DFT results

| formula | space group | case | theory | remark | substitution energy [eV] |
|---|---|---|---|---|---|
| L12 TaRh₃ | - | Re(Ta), 1-in-8 replacement | HSE06 | - | 2.88 |
| bridgmanite (MgSiO3) | Pnma | W substituting for Mg, 1 in 8 | r2SCAN+D3(BJ) | - | 8.42 |
| Pd2In3 | P-3m1 | Mn substituting for Pd, 1 in 12 | r2SCAN+rVV10 | - | 1.43 |
| TiIr₂Al intermetallic | I4/mmm | Ag(Ir), 1-in-16 replacement | optB88-vdW | doubtful: it includes the strain energy of another functional's geometry | 2.36 |
| TiZnIn₂ intermetallic | P4/mmm | Ga(Zn), 1-in-8 replacement | PBEsol | - | 0.09 |
| chromium nitride CrN | I4/mmm | Pb(Cr), 1-in-16 replacement | HSE06 | doubtful: it includes the strain energy of another functional's geometry | 7.07 |
| Ge₂As₂Te₅ | P3̄m1 | W(As), 1-in-8 replacement | HSE06 | doubtful: it includes the strain energy of another functional's geometry | 0.62 |
| K₂Pb₂AsSb | P3m1 | Bi(Sb), 1-in-4 replacement | PBEsol+D3(BJ) | doubtful: it includes the strain energy of another functional's geometry | 0.20 |
| Co4AsSb3 | Pmm2 | Sn substituting for As, 1 in 4 | r2SCAN | - | 0.25 |
| ZrPd2Au | I4/mmm | Cu substituting for Pd, 1 in 16 | MACE-MPA-0 (machine-learned potential) | - | 0.99 |
| Cd4SSe3 | Pmm2 | P substituting for S, 1 in 4 | r2SCAN | - | 2.45 |
| LaY₅Bi₆ intermetallic | C2/m | Ge(Bi) (site 2 of 2), 1-in-18 replacement | PBEsol | - | 0.58 |
| titanium vanadium indium carbide TiVInC | P3̄m1 | Sn(In), 1-in-8 replacement | r2SCAN | - | 0.05 |
| MgZr2In | P4/mmm | Sn substituting for In, 1 in 8 | LDA | doubtful: it includes the strain energy of another functional's geometry | -0.39 |
| BaMg₂SbBi | P3m1 | Te(Sb), 1-in-9 replacement | PBEsol+D3(BJ) | doubtful: it includes the strain energy of another functional's geometry | -0.34 |
| indium gallium aluminum arsenide In₂GaAl₃As₆ | P1 | Zn(Al) (site 2 of 3), 1-in-12 replacement | PBEsol | doubtful | 0.97 |
| A15 Mo3Sn | Pm-3n | Al substituting for Sn, 1 in 8 | MACE-MPA-0 (machine-learned potential) | - | -1.13 |
| triclinic IrTe2 | P-1 | Sb substituting for Te (site 3 of 5), 1 in 30 | LDA | doubtful: it includes the strain energy of another functional's geometry | 0.14 |
| indium gallium aluminum nitride InGaAl₂N₄ | P4̄2c | Mg(In), 1-in-4 replacement | PET-OMat-S (machine-learned potential) | - | -0.68 |
| hafnium oxide Hf₄O | C2/c | W(Hf) (14-fold site), 1-in-24 replacement | optB88-vdW | doubtful: it includes the strain energy of another functional's geometry | 1.92 |
| ZrV2Ga4 | I4/mmm | Hf substituting for Zr, 1 in 4 | HSE06 | - | 0.39 |
| Hf4Co7Ge6 | Im-3m | Ti substituting for Hf, 1 in 8 | PET-MAD-S 1.6 (machine-learned potential) | - | 0.35 |
| Mg₃Se₂Te | Cc | As(Te), 1-in-8 replacement | HSE06 | - | 2.19 |
| θ-TaN | - | vanadium dopant on a Ta site, 1-in-18 replacement | r2SCAN+SOC | doubtful: it includes the strain energy of another functional's geometry | 0.19 |